Simulation summary

At the PET-MAD-S 1.6 (machine-learned potential) level, Na replacing Ta (site 1 of 2) in 6R-TaSe2 (R3m) (substituted fraction x = 1/8) (remark: doubtful: it includes the strain energy of another functional's geometry) shows a substitution energy E_sub of 1.91 eV.
According to DFT (PBEsol), a neutral Zr-site vacancy in ZrTi2Al5 (C2/m) (supercell size: 32 atoms, reference: pure elements) (remark: doubtful: it relaxed to a cell whose proportions differ from the given one's by over 8%) has a formation enthalpy of 2.89 eV.
According to r2SCAN meta-GGA, Nb2Ru6B (Fm-3m) has a lattice parameter a of 7.902 Å, a calculated density of 10.81 g/cc, an average distance from each atom to its closest neighbor of 2.220 Å and a minimum nearest-neighbour distance of 2.056 Å.
According to HSE06 hybrid DFT, Y replacing Hf in Hf2S (P6_3/mmc) (substituted fraction x = 1/16) has a substitution energy E_sub of -0.10 eV.
At the HSE12s level, Bi replacing Sb (next to 4 Ca and 8 Sb) in CaSb2 (Fddd) (substituted fraction x = 1/16) (remark: doubtful) shows a D(E) averaged from about 0.4 eV below to about 0.4 eV above E_F of 0.241 states/eV per atom.
According to EV93, Mn replacing Hf in Hf2Ni3Cu4 (C2/m) (substituted fraction x = 1/8) has a D(E) averaged from about 0.4 eV below to about 0.4 eV above E_F of 0.557 states/eV per atom, a spin polarization P close to the Fermi level of -0.45 %, a total spin magnetic moment of the cell of 4.102 μ_B and a highest spin moment of any atom of 3.820 μ_B.
At the r2SCAN+rVV10 level, Ge8Se5S3 (Cm) shows an E_form of -0.20 eV/atom.
According to HSE06 hybrid DFT, Co substituting for Ni in NiSeS (P213) (1 in 8) (remark: doubtful: it includes the strain energy of another functional's geometry) has a substitution energy E_sub of -0.25 eV.
According to SCAN+rVV10, a (100)-cut slab of HgTlCl (film thickness ~9 Å, plane indexed on the ordered lattice, F replacing the outermost Cl atoms) has an ionization potential (IP) of 5.09 eV.
According to r2SCAN meta-GGA, a neutral Cu-site vacancy in ZrCu4Zn (F-43m) (supercell size: 24 atoms, reference: pure elements) has a formation enthalpy of 1.25 eV.
At the r2SCAN+rVV10 level, Sn2Ge6Se7Te (Pm) shows a lattice parameter a of 9.154 Å, a b-axis length of 3.921 Å and a unit-cell parameter c of 11.26 Å.
According to HSE06 hybrid DFT, Lu4NO3 (Pm-3m) has a D(E) averaged from about 0.4 eV below to about 0.4 eV above E_F of 0.269 states/eV per atom.
According to r2SCAN+D3(BJ), Ta2CrS6 (P-31m) has an E_form of -1.17 eV/atom.
According to r2SCAN meta-GGA, the (100) surface of CdZnSe2 (Pmn21) (4.1 Å film) has a surface energy γ of 0.29 J m-2.
According to r2SCAN+rVV10, the (10-10) surface of Ni5Si (P-62m) (14.7 Å film) has an electron work function of 4.67 eV.
At the r2SCAN meta-GGA level, Ga3SiCN3 (Pm) shows a G_VRH of 130.7 GPa, a Hill-averaged Young's modulus of 322.8 GPa, a ν_H of 0.235, an empirically estimated Vickers hardness of 19.73 GPa, a polycrystalline longitudinal sound velocity of 8.312 km s⁻¹ and a transverse acoustic velocity v_T in polycrystalline form of 4.891 km s⁻¹.
According to DFT (PBEsol), Re replacing Mn in MnAu5Al (P4/mmm) (substituted fraction x = 1/4) (remark: doubtful) has a total spin magnetic moment of the cell of 2.638 μ_B.
At the HSE06+D3 level, a two-dimensional structure of PdP2S6 (C2) (thickness of 3 layers) shows a cleavage energy of 0.23 J m-2.
According to PET-MAD-S 1.6 (machine-learned potential), a neutral Sb-on-In antisite (site 1 of 2) in BiIn2Sb3Te9 (P1) (supercell size: 30 atoms, reference: pure elements) (remark: doubtful: it includes the strain energy of another functional's geometry) has a formation enthalpy of 0.64 eV.
According to DFT (PBEsol), Ge replacing Ni in gamma′-Ni3Al (Pm-3m) (substituted fraction x = 1/24) has a D(E) averaged from about 0.4 eV below to about 0.4 eV above E_F of 0.891 states/eV per atom, a total spin magnetic moment of the cell of 0.007 μ_B and a highest spin moment of any atom of 0.001 μ_B.
At the DFT-LDA level, the (0 0 1) AuAg surface (Pmma) (film 15.0 angstroms in thickness) shows a calculated bandgap energy of 0.00 eV.
According to SOGGA, YAu2Si2 (I4/mmm) has a D(E) averaged from about 0.4 eV below to about 0.4 eV above E_F of 0.251 states/eV per atom.
According to HSE12, Ti6Ir7Al16 (Fm-3m) (remark: doubtful) has a D(E) averaged from about 0.4 eV below to about 0.4 eV above E_F of 0.350 states/eV per atom.
At the PET-OMat-S (machine-learned potential) level, Nb2Co3Ag (Ama2) shows a K_0 of 173 GPa.